Within PBEsol, the (100) surface of HfZrO4 in Pmmn (3.6 Å film) is found to have an electron affinity (EA) of 2.5 eV.